{"formula": "Si(100)-(2×1):Cl with one Cl on each dimer atom", "case": "etch step Cl2(g) → Cl (held as an anion, near the surface but with no covalent bond to it) + Cl (on the site's own Si and its neighbour Si), with the surface's Si-Si (the named bond) parted (the first reaction of Cl2 near the Si-Si dimer bond of (*Ge)2(*SiCl)SiCl; Ge in place of two of the site's Si neighbours), simulation cell with a 1.18 nm² cross-section parallel to the surface", "xc": "transition-state theory on rev-vdW-DF2//r2SCAN+rVV10", "remark": "r2SCAN+rVV10 missed its lab check on barriers; another bond may react more easily", "lg(r/s⁻¹) per free surface site at 25 °C, starting from the gas at a pressure of 1 Torr": -4.8, "lg(r/s⁻¹) per free surface site at 250 °C, starting from the gas at a pressure of 1 Torr": -1.7, "lg(r/s⁻¹) per free surface site at 600 °C, starting from the gas at a pressure of 1 Torr": 0.1, "log10 k_ads→TS (s⁻¹) at 25 °C, adsorbed state as reactant": 2.4, "log10 k_ads→TS (s⁻¹) at 250 °C, adsorbed state as reactant": 6.3}
{"formula": "low-cristobalite SiO2(101) carrying 4.9 single silanol (≡Si–OH) sites per nm²", "case": "etch step (*O)2GeF2 + HCl(g) → (*O)GeClF2 + *OH (HCl breaking the Ge-O back bond; once the site has reacted with 1 HF; Ge in place of the reacting Si atom), computational cell spanning 1.63 nm² in the surface plane", "xc": "transition-state theory on rev-vdW-DF2//r2SCAN+rVV10", "remark": "r2SCAN+rVV10 missed its lab check on barriers", "log10 of the rate of passage through the TS in s⁻¹ per free site from the gas-phase reactant at 1 Torr and 25 °C": -6.8, "log10 of the rate of passage through the TS in s⁻¹ per free site from the gas-phase reactant at 1 Torr and 250 °C": -2.9, "log10 of the rate of passage through the TS in s⁻¹ per free site from the gas-phase reactant at 1 Torr and 600 °C": -0.7, "log10 of the elementary-step rate constant in s⁻¹ from the adsorbed state at T = 25 °C": -2.8, "log10 of the elementary-step rate constant in s⁻¹ from the adsorbed state at T = 250 °C": 3.6, "log10 of the elementary-step rate constant in s⁻¹ from the adsorbed state at T = 600 °C": 7.0}